monoclinic TiNi5 in C2/m by DFT (r2SCAN) → formation energy -0.25 eV/atom
tetragonal LaMn12 in I4/mmm by PET-OMat-S (machine-learned potential) → formation energy 0.01 eV/atom
triclinic Pt2NiPdTe8 in P-1 by hybrid DFT (HSE06) (remark: doubtful: it includes the strain energy of another functional's geometry) → formation energy -0.41 eV/atom
hexagonal ZnGa2SiO6 in P-6m2 by r²SCAN+D3(BJ) → formation energy -2.02 eV/atom